Simulation summary

W3Nb5 [P4/mmm]; PET-OMat-S (machine-learned potential) (remark: without LO-TO splitting); ω_max(Γ) 236 cm⁻¹
GeS2 (germanium(IV) sulfide) [I-42d], W substituting for Ge (W_Ge), on 1 of 10 sublattice sites; LDA (remark: doubtful: it includes the strain energy of another functional's geometry); substitution energy E_sub 1.0 eV